{"compound": "ZnMg2O3", "space_group": "P-3m1", "method": "r²SCAN", "optical permittivity ε_opt": 3.46, "frequency of the lowest-lying optic mode at the zone centre [1/cm]": 142, "maximum zone-center phonon frequency with LO-TO splitting [1/cm]": 689}
{"compound": "NiBaTeO6", "space_group": "P312", "method": "r2SCAN+U", "optical permittivity ε_opt": 4.67, "frequency of the lowest-lying optic mode at the zone centre [1/cm]": 93, "maximum zone-center phonon frequency with LO-TO splitting [1/cm]": 705}